Simulation summary

At the r2SCAN level, the (100) surface of V3Mo4 in I4/mmm (4.6 Å film) shows a work function of 3.97 eV.
At the HSE06 level, the (100) facet of Zn4CuIr3 in I4/mmm (10.5 Å thick film) shows a work function of 4.91 eV.
At the PBEsol level, the (10-10) facet of PbHgEu in P6_3mc (12.9 Å thick film) shows a work function of 4.17 eV.
At the LDA level, the (11-20) surface of HfZrBiSb in P-3m1 (6.2 Å film) shows a work function of 4.18 eV.
At the PBEsol level, the (010) facet of Ga2RuMg in P2_1/c (3.7 Å thick film) shows a work function of 3.92 eV.
According to PBEsol, the (101) surface of Hf4ZnGa in P4/mcc (6.1 Å film) has a work function of 3.87 eV.
According to r2SCAN, the (11-20) facet of Ga2NiBa in R-3m (4.1 Å thick film) has a work function of 3.05 eV.
According to r2SCAN+SOC, the (11-20) facet of Ta2CN in P-6m2 (7.4 Å thick film) has a work function of 4.51 eV.
According to r2SCAN, the (001) surface of Cd4HgO5 in I4/m (9.4 Å film) (remark: doubtful) has a work function of 5.03 eV.
According to r2SCAN-L, the (110) surface of WNi3Zn2 in P4/mmm (7.5 Å film) has a work function of 4.60 eV.
At the HSE06 level, the (11-20) facet of HfNbCSn in P-3m1 (8.2 Å thick film) shows a work function of 3.78 eV.
According to EV93, a (100) surface slab of BiAu4Pd4 (slab thickness of about 9 Å, surface indexed in the ordered cell) has a work function of 4.06 eV.